Simulation summary

- Rb2BaAs2 in R3m: HSE magnetic moment per atom 0.00 μB per atom
- LaOsPH in P4/nmm: r²SCAN bulk modulus 108 GPa
- FeRhIr in P4/mmm: r²SCAN magnetic moment per atom 0.00 μB per atom
- ZrTiAs in Pnma: GGA-PBEsol magnetic moment per atom 0.00 μB per atom